Calculated properties

Task: estimate the rVV10 result for a Bi-for-Se substitution (Bi_Se) (site 3 of 5) in ordered HfSnS1.5Se2.5 (P3m1) (1 in every 15 substituted) (remark: doubtful: the moment doesn't fit the electron count, so bands are partly filled on this k-mesh).
Answer: total spin moment per cell 0.750 Bohr magnetons and maximum local spin moment 0.202 Bohr magnetons

Q: What does r²SCAN+rVV10 give for a neutral missing Au atom (v_Au) in ZrCo4Au (F-43m) (24-atom supercell) (remark: doubtful)?
A: The total spin moment per cell is 23.57 Bohr magnetons.

Task: estimate the r²SCAN+D3(BJ)-ATM result for Mo substituting for Ta in Ca2Ta2O7 (C2/m) (1 in 6).
Answer: total spin moment per cell 1 Bohr magnetons

Task: estimate the DFT-r2SCAN result for an Al-for-Mg substitution (Al_Mg) (site 1 of 3) in CaMg5As4 (P-3m1) (1 in every 35 substituted).
Answer: total spin moment per cell 1 Bohr magnetons and maximum local spin moment 0.352 Bohr magnetons

Q: What does DFT-PBEsol give for Te substituting for Cu (site 2 of 2) in kesterite Cu2ZnGeS4 (I-4) (1 in 8) (remark: doubtful: the moment doesn't fit the electron count, so bands are partly filled on this k-mesh)?
A: The total spin moment per cell is 0.706 Bohr magnetons and the maximum local spin moment is 0.138 Bohr magnetons.

Task: estimate the DFT-r2SCAN result for Au substituting for Sn in α-PbO2-type SnO2 (Pbcn) (1 in 8).
Answer: total spin moment per cell 1 Bohr magnetons and maximum local spin moment 0.400 Bohr magnetons

Q: What does DFT-PBEsol give for an O-for-F substitution (O_F) in a sheet of CuF3 (1 in every 24 substituted)?
A: The total spin moment per cell is 17 Bohr magnetons and the maximum local spin moment is 1.250 Bohr magnetons.

Task: estimate the vdW-DF-cx result for In substituting for Hf in La2Hf3O9 (I23) (1 in 6).
Answer: total spin moment per cell 1 Bohr magnetons and maximum local spin moment 0.416 Bohr magnetons